crystal  space group  system  functional  remark  result
θ-Al2O3  C2/m  Mg on Al's site next to Si on Al's site, charge -1, spin 1/2, on the Al site with 4 O at a mean 1.77 Å and the Al site with 6 O at a mean 1.93 Å, about C1 symmetry  HSE06  this charge is never the stable one  combined contribution of all aluminum atoms to the net spin magnetisation 0.21 electrons; combined contribution of all magnesium atoms to the net spin magnetisation 0.00 electrons; combined contribution of all oxygen atoms to the net spin magnetisation 0.41 electrons; combined contribution of all silicon atoms to the net spin magnetisation 0.38 electrons
wurtzite AlN  P63mc  B on Al's site next to Zr on Al's site, charge -1, spin 1, about Cs symmetry  DD-PBE0 on HSE06 geometries  sensitive to the k-mesh  combined contribution of all aluminum atoms to the net spin magnetisation 0.53 electrons; combined contribution of all boron atoms to the net spin magnetisation 0.02 electrons; combined contribution of all nitrogen atoms to the net spin magnetisation 0.48 electrons; combined contribution of all zirconium atoms to the net spin magnetisation 0.97 electrons